CeThO4 [P4/nmm]
functional: r2SCAN
magnetization M: 0.00 μB/atom